Within ωB97M-V/SMD//B3LYP-D4, hydrolysis of the Si–O bond in the SiO2 cluster model Si(OH)3-OSi(OSiH3)3 by H2O in aqueous solution (neat H₂O, associative path, 3 added explicit H₂O) (remark: this method missed its lab check) is found to have a gas-phase electronic term ΔE‡_gas of the Gibbs energy of activation at 25 °C of -5.3 kJ/mol, a solvation contribution to the Gibbs free energy of activation (implicit solvent, 25 °C) of 16.4 kJ/mol, a contribution of the zero-point energy change to the free energy of activation at 25 °C of 8.9 kJ/mol, a thermal enthalpy contribution to ΔG‡ at 25 °C of -7.1 kJ/mol and a −TΔS‡ at 25 °C of 64.2 kJ/mol. the aqueous cleavage of the Sn-O bond of Sn(OH)3-OSn(OH)3 (a cluster model of SnO2) by H3PO4 (no further explicit waters, etchant at 1 mol/L, a path on which the metal first binds the new group) was studied in ωB97M-V/SMD//B3LYP-D4 (remark: this method missed its lab check; the metal has fewer neighbors than in many solids, so may react far more easily than its film; the metal may hold too few waters; ωB97M-V's barriers on metals are below measured ones; forms with a further bridge, which can be much lower, were left out), where its gas-phase electronic term ΔE‡_gas of the Gibbs energy of activation at 25 °C equals 56.1 kJ/mol, its solvation contribution to the Gibbs free energy of activation (implicit solvent, 25 °C) equals -14.8 kJ/mol, its contribution of the zero-point energy change to the free energy of activation at 25 °C equals 1.0 kJ/mol, its thermal enthalpy contribution to ΔG‡ at 25 °C equals -2.5 kJ/mol and its −TΔS‡ at 25 °C equals 4.8 kJ/mol. H3PO4-mediated hydrolytic scission of the Si–O bond in aqueous Si(OH)3-OTi(OH)3 (a molecular model of titanium silicate) (plus 3 explicit H2O, etchant conc. 1 M, proceeding associatively) was studied in ωB97M-V/SMD//B3LYP-D4 (remark: this method missed its lab check; the metal has fewer neighbors than in many solids, so may react far more easily than its film; the metal may hold too few waters; forms with a further bridge, which can be much lower, were left out), where its gas-phase electronic term ΔE‡_gas of the Gibbs energy of activation at 25 °C equals 123.6 kJ/mol, its solvation contribution to the Gibbs free energy of activation (implicit solvent, 25 °C) equals -34.7 kJ/mol, its contribution of the zero-point energy change to the free energy of activation at 25 °C equals -5.7 kJ/mol, its thermal enthalpy contribution to ΔG‡ at 25 °C equals -0.6 kJ/mol and its −TΔS‡ at 25 °C equals -1.2 kJ/mol. Within ωB97M-V/SMD//B3LYP-D4, breaking of the Hf-O bond of Hf(OSiH3)2(OH)-OSiH3 by water in aqueous solution (a model cluster for hafnium silicate) (hydrolysis in pure water, 3 additional explicit water molecules) (remark: this method missed its lab check; the metal has fewer neighbors than in many solids, so may react far more easily than its film; the metal may hold too few waters; ωB97M-V's barriers on metals are below measured ones; forms with a further bridge, which can be much lower, were left out) is found to have a gas-phase electronic term ΔE‡_gas of the Gibbs energy of activation at 25 °C of 42.8 kJ/mol, a solvation contribution to the Gibbs free energy of activation (implicit solvent, 25 °C) of 13.9 kJ/mol, a contribution of the zero-point energy change to the free energy of activation at 25 °C of -1.2 kJ/mol, a thermal enthalpy contribution to ΔG‡ at 25 °C of -3.9 kJ/mol and a −TΔS‡ at 25 °C of 8.5 kJ/mol. Within ωB97M-V/SMD//B3LYP-D4, the Si(SiH3)F2-H + ClO⁻ reaction (aqueous Si-H oxidation, cluster model of Si) (multistep oxidation in 1 M etchant with 3 extra explicit solvent waters) (remark: this method missed its lab check; only the oxidant's O transfer was searched, and its Cl transfer may be much faster) is found to have a gas-phase electronic term ΔE‡_gas of the Gibbs energy of activation at 25 °C of 64.6 kJ/mol, a solvation contribution to the Gibbs free energy of activation (implicit solvent, 25 °C) of -2.0 kJ/mol, a contribution of the zero-point energy change to the free energy of activation at 25 °C of -6.1 kJ/mol, a thermal enthalpy contribution to ΔG‡ at 25 °C of -0.3 kJ/mol and a −TΔS‡ at 25 °C of 0.6 kJ/mol. Within ωB97M-V/SMD//B3LYP-D4, the aqueous cleavage of the Si-Si bond of SiH(SiH3)2-SiH3 (a cluster model of silicon) by HF2⁻ (2 further explicit waters, etchant at 1 mol/L, associative path) (remark: this method missed its lab check) is found to have a gas-phase electronic term ΔE‡_gas of the Gibbs energy of activation at 25 °C of 42.6 kJ/mol, a solvation contribution to the Gibbs free energy of activation (implicit solvent, 25 °C) of 28.8 kJ/mol, a contribution of the zero-point energy change to the free energy of activation at 25 °C of -9.9 kJ/mol, a thermal enthalpy contribution to ΔG‡ at 25 °C of 6.4 kJ/mol and a −TΔS‡ at 25 °C of 35.2 kJ/mol. the Si-O bond-breaking step in wet etching of low-k SiCOH (modeled by the Si(OSiH3)(CH3)2-OSiH3 cluster) by aqueous H2F3⁻ (plus 3 explicit H2O, etchant conc. 1 M, proceeding associatively) was studied in ωB97M-V/SMD//B3LYP-D4 (remark: this method missed its lab check; a lower path may exist), where its gas-phase electronic term ΔE‡_gas of the Gibbs energy of activation at 25 °C equals -14.1 kJ/mol, its solvation contribution to the Gibbs free energy of activation (implicit solvent, 25 °C) equals 22.5 kJ/mol, its contribution of the zero-point energy change to the free energy of activation at 25 °C equals 5.0 kJ/mol, its thermal enthalpy contribution to ΔG‡ at 25 °C equals 3.5 kJ/mol and its −TΔS‡ at 25 °C equals 50.8 kJ/mol. the aqueous cleavage of the Si-Ge bond of SiH2-Ge on an edge of a ten-atom cage cut from silicon and capped with H, as on a (100) face, with Si elsewhere (a cluster model of SiGe) by HF2⁻ (plus 3 explicit H2O, etchant conc. 1 M, proceeding associatively) was studied in ωB97M-V/SMD//B3LYP-D4 (remark: this method missed its lab check; rough, as its top isn't a saddle; ωB97M-V's barriers for Ge and SiGe are far above those from measured etch rates), where its gas-phase electronic term ΔE‡_gas of the Gibbs energy of activation at 25 °C equals -70.9 kJ/mol, its solvation contribution to the Gibbs free energy of activation (implicit solvent, 25 °C) equals 89.8 kJ/mol, its contribution of the zero-point energy change to the free energy of activation at 25 °C equals 2.4 kJ/mol, its thermal enthalpy contribution to ΔG‡ at 25 °C equals 4.6 kJ/mol and its −TΔS‡ at 25 °C equals 44.1 kJ/mol. Within ωB97M-V/SMD//B3LYP-D4, aqueous scission of the Si-Si bond in SiH(OH)-Si by water, assisted by H3PO4, on the edge of a 10-atom silicon cage terminated with H, a cluster model of Si (100) (plus 3 explicit H2O, etchant conc. 1 M, proceeding associatively) (remark: this method missed its lab check) is found to have a gas-phase electronic term ΔE‡_gas of the Gibbs energy of activation at 25 °C of 43.7 kJ/mol, a solvation contribution to the Gibbs free energy of activation (implicit solvent, 25 °C) of -13.3 kJ/mol, a contribution of the zero-point energy change to the free energy of activation at 25 °C of 3.7 kJ/mol, a thermal enthalpy contribution to ΔG‡ at 25 °C of -2.7 kJ/mol and a −TΔS‡ at 25 °C of 62.1 kJ/mol. Within ωB97M-V/SMD//B3LYP-D4, the aqueous cleavage of the Ti-N bond of Ti(OOH)(OH)2-NHTi(OH)3 (a cluster model of titanium nitride in peroxide) by HF with H3O⁺ (3 further explicit waters, etchant at 1 mol/L, its parts already together, a path on which the metal first binds the new group) (remark: this method missed its lab check; the metal has fewer neighbors than in many solids, so may react far more easily than its film; the metal may hold too few waters; ωB97M-V's barriers on metals are below measured ones; forms with a further bridge, which can be much lower, were left out) is found to have a gas-phase electronic term ΔE‡_gas of the Gibbs energy of activation at 25 °C of -26.6 kJ/mol, a solvation contribution to the Gibbs free energy of activation (implicit solvent, 25 °C) of 72.4 kJ/mol, a thermal enthalpy contribution to ΔG‡ at 25 °C of 0.4 kJ/mol and a −TΔS‡ at 25 °C of -1.9 kJ/mol. the Hf-N bond-breaking reaction in wet etching of an oxidized hafnium nitride surface (modeled as the cluster Hf(OH)3-NHHf(OH)3) by aqueous HF2⁻ (3 additional explicit waters, etchant concentration 1 mol/L, via initial coordination of the entering group to the metal) was studied in ωB97M-V/SMD//B3LYP-D4 (remark: this method missed its lab check; rough, as its top isn't a saddle; the metal has fewer neighbors than in many solids, so may react far more easily than its film; the metal may hold too few waters; ωB97M-V's barriers on metals are below measured ones; forms with a further bridge, which can be much lower, were left out), where its gas-phase electronic term ΔE‡_gas of the Gibbs energy of activation at 25 °C equals 54.9 kJ/mol, its solvation contribution to the Gibbs free energy of activation (implicit solvent, 25 °C) equals 16.0 kJ/mol, its contribution of the zero-point energy change to the free energy of activation at 25 °C equals -4.0 kJ/mol, its thermal enthalpy contribution to ΔG‡ at 25 °C equals 0.0 kJ/mol and its −TΔS‡ at 25 °C equals -1.6 kJ/mol. the Ge-Ge bond oxidation of GeH(GeH3)(OH)-GeH3 (germanium cluster model) by H2O2 with HCl in aqueous solution (multi-step oxidation pathway, 3 extra explicit waters, 1 mol L⁻¹ pre-associated etchant) was studied in ωB97M-V/SMD//B3LYP-D4 (remark: this method missed its lab check; ωB97M-V's barriers for Ge and SiGe are far above those from measured etch rates), where its gas-phase electronic term ΔE‡_gas of the Gibbs energy of activation at 25 °C equals 134.9 kJ/mol, its solvation contribution to the Gibbs free energy of activation (implicit solvent, 25 °C) equals -62.7 kJ/mol, its contribution of the zero-point energy change to the free energy of activation at 25 °C equals -1.0 kJ/mol, its thermal enthalpy contribution to ΔG‡ at 25 °C equals 5.4 kJ/mol and its −TΔS‡ at 25 °C equals 41.7 kJ/mol.